Simulation summary

compound & space group & method & remark & mixing energy relative to Rh$_3$P$_3$I$_5$Cl and Ir$_3$P$_3$I$_5$Cl in the P31m structure [meV per atom] \\
\hline
Ir$_2$RhP$_3$I$_5$Cl & Cm, monoclinic & vdW-DF-cx & doubtful: it includes the strain energy of another functional's geometry & -1.657 \\